Simulation summary

compound; symmetry; case; method; remark; result
RuWCo2; P2/m; 4 + 4 superlattice; PBEsol; -; "ρ 13.69 g/cm^3; average distance from each atom to its closest neighbor 2.517 Å; lattice parameter a 4.490 Å; unit-cell parameter b 2.619 Å; unit cell dimension c 16.62 Å; lattice angle β of the conventional cell 90.18 °"
MgZnS2; P3m1; 2 + 2 superlattice; HSE06; -; theoretical bandgap 3.7 eV
Li2MnBr2Cl2; Pmm2; SL with (m, n) = (2, 2); PBEsol; -; formation energy -1.4 eV atom⁻¹
Sc2VPO8; P2/c; SL with (m, n) = (2, 2); r2SCAN; -; electron effective mass 2.25 mₑ
Fe2Pt3Co; P4/mmm; -; r2SCAN+rVV10; -; magnetic moment 1.6 Bohr magnetons per atom
CsRhS2; R-3m; -; r2SCAN+rVV10; doubtful: it includes the strain energy of another functional's geometry; formation energy -1.0 eV atom⁻¹
Rb2Pb2AsBi; P3m1; -; r2SCAN; -; mean atomic volume 39 Å³ per atom
Co2Ni2In2BiSb; Pm; SL with (m, n) = (1, 1); HSE06; -; N(E) within ~0.4 eV of EF 0.417 states/eV per atom